{"formula": "Co3Ge5Pr2", "sg": "Ibam, #72", "xc": "r²SCAN", "formation energy [eV/atom]": -0.5}